Be2Cm2GeO7 in P-421m was studied in DFT-r2SCAN, where its occupation number n_6d per Cm atom equals 1.1, its centroid of the occupied Cm 6d PDOS (VBM set to zero) equals -3.19 eV, its occupation number n_5f per Cm atom equals 7.1, its centroid of the occupied Cm 5f PDOS (VBM set to zero) equals -0.80 eV, its per-atom electron population of the occupied Ge(4s) states equals 0.5 and its occupied Ge 4s band centre relative to the VBM equals -8.07 eV.
Within DFT-r2SCAN, CaScS2 in R-3m is found to have a formation enthalpy of -2.25 eV per atom.
C23H28NO3P in P1 was studied in r2SCAN+rVV10, where its mean atoms-in-molecules (AIM) basin volume for C equals 10.5 Å3, its mean atoms-in-molecules (AIM) basin volume for H equals 6.7 Å3, its mean atoms-in-molecules (AIM) basin volume for P equals 3.1 Å3, its mean atoms-in-molecules (AIM) basin volume for O equals 15.8 Å3 and its mean atoms-in-molecules (AIM) basin volume for N equals 11.7 Å3.
Within DFT-r2SCAN, Hf2Nb2Au in I4/mmm is found to have a σ_abs/V for a small spherical nanoparticle in water at λ = 400–700 nm of 14 μm²/μm³ and a σ_abs/V for a small spherical nanoparticle in water at λ = 700–1350 nm of 4.9 μm²/μm³.
Within DFT-r2SCAN, Th2Ni17-type Ti2Be17 is found to have a real permittivity ε′ at 633 nm of -1.1 and a dielectric loss factor ε″ at 633 nm wavelength of 19.
YScS in Pmmn was studied in DFT-r2SCAN, where its plasma energy equals 2.76 eV, its rms band velocity at the Fermi level equals 3.34 ×10⁵ m/s, its interconnect figure of merit ρλ equals 22.9 ×10⁻¹⁶ Ω m², its ω_p,min equals 1.93 eV, its maximum Drude plasma frequency equals 3.31 eV and its electrical resistivity times electron mean free path (ρ·λ) for transport along the best axis equals 16.7 ×10⁻¹⁶ Ω m².
Within r2SCAN+U, TlPbUCl6 in P-31c is found to have a mean atoms-in-molecules (AIM) basin volume for Tl of 34.5 Å3, a mean atoms-in-molecules (AIM) basin volume for Pb of 24.7 Å3, a mean atoms-in-molecules (AIM) basin volume for U of 22.0 Å3 and a mean atoms-in-molecules (AIM) basin volume for Cl of 36.8 Å3.
Within DFT-HSE06, Na2CrTi2Se6 in P-1 is found to have a theoretical band-gap energy of 1.17 eV.
Within DFT-r2SCAN, Ti2CdC MAX phase is found to have a formation enthalpy of -0.63 eV per atom.
tetragonal zircon BiVO4 was studied in r2SCAN shifted to the HSE06 gap, where its RI (long-wavelength limit) equals 2.29, its ion-clamped dielectric constant equals 5.23, its real part of the complex refractive index at 589 nm equals 2.38, its long-wavelength Δn equals 0.245, its refractive-index anisotropy at 589 nm equals 0.289 and its Abbe number (ν_d) equals 18. In experiments on BiVO4 (phase not stated), the refractive index is 2.45 (single crystal, at 670 nm, mean refractive index).
ReF5 in C2/c was studied in r2SCAN+rVV10, where its magnetic moment per atom equals 0.00 μ_B/atom.
Ce2BrCl5 in Pm was studied in DFT-HSE06, where its theoretical band-gap energy equals 4.64 eV.
Within DFT-r2SCAN, CoNiRh2 in P4/mmm is found to have a local magnetic moment on Co of 2.27 μ_B, a local magnetic moment on Ni of 0.94 μ_B and a local magnetic moment on Rh of 0.95 μ_B.
FeRh2Zn in P4/mmm was studied in DFT-r2SCAN, where its orbital-resolved DOS at E_F for Fe 3d (eV⁻¹ per Fe atom) equals 0.19, its orbital-resolved DOS at E_F for Rh 4d (eV⁻¹ per Rh atom) equals 0.46 and its orbital-resolved DOS at E_F for Zn 3d (eV⁻¹ per Zn atom) equals 0.013.
Within DFT-r2SCAN, MgNbF6 in C2/m is found to have a DOS effective mass m_d* of the conduction band of 12 m_e, an effective conduction band density of states (300 K) of 1.1e+21 cm⁻³, an energy offset of the next same-spin conduction band of 0.00 eV, a separation between E_c↑ and E_c↓ of 0.48 eV, a valence-band density-of-states effective mass of 25 m_e and an effective valence band density of states (300 K) of 3.2e+21 cm⁻³.
Li3Mn2TiSe6 in C2/m was studied in DFT-r2SCAN, where its local magnetic moment on Mn equals 4.18 μ_B and its local magnetic moment on Ti equals 0.24 μ_B.
CsCu3TiSe4 in P2_1/m was studied in r2SCAN+rVV10, where its Cs-site V_zz equals 1.57 ×10²¹ V/m², its EFG asymmetry (Cs) equals 0.86, its absolute value of eQV_zz/h at the cesium nucleus equals 0.130 MHz, its highest zero-field quadrupole resonance frequency of the Cs nuclei equals 0.026 MHz, its Ti-site V_zz equals -0.85 ×10²¹ V/m² and its EFG asymmetry (Ti) equals 0.00.
Ce4N2Te2S in C2/m was studied in DFT-r2SCAN, where its local magnetic moment on N equals -0.04 μ_B.
Within r2SCAN+rVV10, Ba3ScAs3 in P2_1/c is found to have a mean atomic volume of 34.7 Å3/atom.
Within r2SCAN+rVV10, BaNiSb2 in Cmcm is found to have a N(E_F) including spin-orbit coupling of 0.35 per eV per atom.
SrPdAu in C2/m was studied in DFT-r2SCAN, where its density of states at the Fermi level equals 0.35 per eV per atom.
Within DFT-r2SCAN, kagome Fe3Sn2 in R-3m is found to have a local magnetic moment on Fe of 2.64 μ_B. Experimentally, it has an ordered moment of 2.02 μB (rhombohedral, for Fe, 4.2 K).
Within r2SCAN+rVV10, LiTl2ScCl6 in Fm-3m is found to have a Li-site V_zz of 0.00 ×10²¹ V/m², a Tl-site V_zz of 0.00 ×10²¹ V/m², a Sc-site V_zz of 0.00 ×10²¹ V/m², a Cl-site V_zz of 4.60 ×10²¹ V/m², an EFG asymmetry (Cl) of 0.00 and an absolute value of eQV_zz/h at the chlorine nucleus of 9.08 MHz.
Ba5Sr3 in Cmmm was studied in DFT-r2SCAN, where its C44 equals 3.4 GPa, its C55 equals 10.5 GPa and its C66 equals 10.3 GPa.